Computed values

r2SCAN+rVV10 gives Sr₂Ga (C2/m) a nearest-neighbour spacing d(Ga–Ga) of 2.70 Å and a dNN(Sr–Ga) of 3.27 Å.